Computed values

Formula; Symmetry; System; Method; Result
Sn3CuPd12; P4/mmm, no. 123; neutral Pd-site vacancy (site 3 of 5), 32-atom simulation cell; HSEsol; density of states within about 0.4 eV of the Fermi level 0.454 states/eV per atom
Ir2O2F3; C2/c, no. 15; (0 0 1) surface, slab thickness = 8.1 Å; HSE06; work function 6.14 eV
BiGaTe2; R-3m, no. 166; P substitutional on Te, 1/14 substitution; HSE06; "theoretical widest gap near the Fermi level 0.249 eV; theoretical gap between filled and empty levels 0.000 eV"
Ti6C5; C2/m; (110) surface, 13.1 Å film; PBEsol; density of states within about 0.2 eV of the Fermi level 0.419 states/eV per atom